Simulation summary

Zn4SSe2Te [P3m1] was studied in HSE06@PBE, where its calculated Eg equals 1.2 eV.
Within PBEsol, spinel MgRh2O4 (-3% uniaxial strain along [001]) is found to have a calculated Eg of 1.0 eV.
tetragonal C5 Hf1 Si4 [I-4, no. 82] was studied in HSE06@PBE, where its calculated Eg equals 2.6 eV.
Within HSE03, trigonal C1 Sn1 [P3m1, no. 156] is found to have a calculated Eg of 1.5 eV.
A free-standing 2D crystal of Mo2 S1 Se3 was studied in HSE06@PBE, where its calculated Eg equals 2.1 eV.
Within r2SCAN, monoclinic Hf1 Ir2 Si4 Ti1 [Pm, no. 6] (-1% uniaxial strain along [010]) is found to have a calculated Eg of 0.0 eV.
Within PBE, rhombohedral Ge1 Si3 [R3m, no. 160] (+2% biaxial strain in the (0001) plane) is found to have a calculated Eg of 0.5 eV.
wurtzite BN was studied in GW (G₀W₀@PBE), where its calculated Eg equals 6.7 eV. As measured, BN (phase not stated) has a band gap of 6.0 eV.
monoclinic Nb1 S4 W1 [Cm, no. 8] was studied in PBEsol, where its calculated Eg equals 0.0 eV.
MgZnCl4 [C2/m] (+1.6% biaxial strain in the (100) plane, other dimensions held) was studied in HSE06@PBE, where its calculated Eg equals 5.7 eV.
Within LDA (VWN), YScAuGa [F-43m] is found to have a calculated Eg of 0.0 eV.
monoclinic Ge1 O6 Si1 Sn1 [P2, no. 3] was studied in HSE06@PBE, where its calculated Eg equals 4.8 eV.
hexagonal N2 Ti1 W1 [P-6m2, no. 187] (P-6m2 order with 25% unlike pairs) was studied in r2SCAN, where its calculated Eg equals 0.0 eV.
zinc-blende BP [F-43m] was studied in HSE06@PBE, where its calculated Eg equals 2.0 eV. As measured, it has a band gap of 2.0 eV (298 K).
tetragonal Co2 Cu7 Fe3 [P-4m2, no. 115] was studied in r2SCAN, where its calculated Eg equals 0.0 eV.
Within PBEsol, rhombohedral C5 Nb2 Ta3 [R-3m, no. 166] (+1% uniaxial strain along [11-20]) is found to have a calculated Eg of 0.0 eV.
Within GW (G₀W₀@PBE), monoclinic Ga2 Ge1 O7 Si1 [Cm, no. 8] is found to have a calculated Eg of 5.1 eV.
monoclinic Cu7 In1 O4 [C2/m, no. 12] was studied in HSE03, where its calculated Eg equals 0.9 eV.
Within PBEsol0, rhombohedral In2 N4 Sc1 Y1 [R-3m, no. 166] (-4.5% uniaxial strain along [11-20]) is found to have a calculated Eg of 3.2 eV.
hexagonal Al1 N4 Sc3 [P-6m2, no. 187] was studied in PBEsol, where its calculated Eg equals 0.9 eV.
Within PBE, rhombohedral Co4 Ge1 Si3 [R3, no. 146] (at 4 GPa) is found to have a calculated Eg of 0.0 eV.
Within PBEsol, monoclinic Ca1 O6 V2 [C2/m, no. 12] (+0.5% uniaxial strain along [001]) is found to have a calculated Eg of 2.8 eV.
Within vdW-DF, monoclinic C1 N2 Ta2 Zr1 [Cm, no. 8] (on the lattice of Ta2NbCN2) is found to have a calculated Eg of 0.0 eV.
rhombohedral perovskite LaAlO3 was studied in PBEsol, where its calculated Eg equals 4.0 eV. In the lab, LaAlO3 (R-3c) shows a band gap of 5.6 eV (perovskite).